Calculated properties

When oxygen-doped SiGe (F-43m) with a dopant concentration of 7.3×10²⁰ atoms/cm³ (3.12% of the silicon replaced) (ordered alloy, periodic dopants (q = 0, site sym. 3m), undoped r2SCAN cell) is calculated with DFT-r2SCAN (remark: not checked against measurements; another form is close in energy, and other methods may prefer it), the ratio of linear lattice strain to dopant concentration, ε/N is -4.45 Å3 and the theoretical energy gap change attributable purely to doping-induced lattice strain is -0.015 eV.